## Mg2 O5 Zn3 (No. 44), Ni atom occupying a Zn lattice site (NiZn) (site 2 of 2), 1 in 9
PBEsol results
theoretical widest gap near the Fermi level: 0.620 eV
theoretical gap between filled and empty levels: 0.060 eV
lab value: Zn0.6Mg0.4O (alloy, wurtzite, P63mc): optical gap 4.35 eV (film, 298 K, direct-gap plot, excitonic edge, barrier layer, optical transmittance)